First-principles data

Within MACE-MPA-0 (machine-learned potential), a W atom occupying a Ta lattice site (W(Ta)) in D022 tantalum trialuminide (1 in 9) is found to have a substitution energy of 0.60 eV.
Ti substituting for Mn in CrMn2Si in Fm-3m (1 in 16) was studied in r2SCAN, where its substitution energy equals 0.44 eV.
Within PET-MAD-S 1.6 (machine-learned potential), Ag3 Br1 I2 in Imm2 is found to have a volume of 33.8 Å³ per atom.
Ca1 Cu2 In1 in Pmma was studied in r2SCAN, where its density of states within about 0.4 eV of the Fermi level equals 0.371 states/eV per atom.
The neutral Zr vacancy (V(Zr)) (site 2 of 2) in C2 In1 Si1 Zr4 in P-6m2 (32-atom cell) was studied in r2SCAN, where its density of states within about 0.4 eV of the Fermi level equals 0.400 states/eV per atom.
The (100) facet of Pt1 Rh2 in Pnma (10.8 Å film) was studied in HSE06 (remark: doubtful: it includes the strain energy of another functional's geometry), where its surface energy equals 2.32 J/m².
Within optPBE-vdW, Ge1 Ta1 V1 in P-62m is found to have a volume of 15.6 Å³ per atom.
Within r2SCAN, a neutral Ba vacancy in BaPt3Ni2 in P6/mmm (36-atom cell) is found to have a density of states within about 0.4 eV of the Fermi level of 1.102 states/eV per atom.